formula	space group	case	method	remark	result	measured
half-Heusler TaFeSb	-	-	PET-OMat-S (machine-learned potential)	without LO-TO splitting	highest Γ-point phonon frequency 261 1/cm	-
19H-carborundum	-	-1.2% (0001) biaxial strain	PBE	-	unit-cell parameter a 3.057 angstrom; cell length c 48.21 angstrom; mass density 3.242 g/cm3; average nearest-neighbour interatomic distance 1.877 angstrom; shortest bond length from Si to its first coordination sphere 1.876 angstrom; longest Si bond length in the first coordination shell 1.901 angstrom	unstrained SiC (trigonal): density 3.217 g/cm³ (293 K); unstrained SiC (α, 19-layer, P3m1): a = 3.073, c = 47.75 Å
BaPbHf2O6	No. 123	-	r2SCAN	-	mass density 9.324 g/cm3; average nearest-neighbour interatomic distance 2.237 angstrom; unit-cell parameter a 4.142 angstrom; cell length c 8.279 angstrom; avg. NN distance at the Pb site (12 neighbors) 2.921 angstrom	-
NiAs-type chromium(II) telluride	-	-1.2% (11-20) biaxial strain	BLYP	-	net magnetic moment μ 1.6 Bohr magnetons per atom	unstrained CrTe (P63/mmc): saturation moment per atom 1.2 μB (extrapolated to 0 K)